DFT results

- K2InI5 (C2): CAM-B3LYP+SOC compression modulus 6 GPa
- BaLu2O3 (P-3m1): AM05 compression modulus 100 GPa
- ZrTiNbN3 (Imm2): MACE-MPA-0 (machine-learned potential) compression modulus 267 GPa
- Ta2VC3 (P-3m1): PET-OMAD-S (machine-learned potential) compression modulus 302 GPa